Crystal & Space group & Method & net magnetization [μB per atom] \\
\hline
Ag$_3$Cs$_3$Sb$_2$ & R-3m & r2SCAN+rVV10 & 0.0 \\
CuNbO3 & C2/m & r2SCAN+U & 0.0 \\
Sc3Pb & I4/mmm & DFT-r2SCAN & 0.2 \\
YNi2Ga & Pmma & DFT-r2SCAN & 0.0 \\